Within DFT (PBEsol), Hg3ZnBeTe5 (Pm) is found to have a mixing enthalpy with respect to R3m BeZn4Te5 and R3m BeHg4Te5 of 7.444 meV/atom.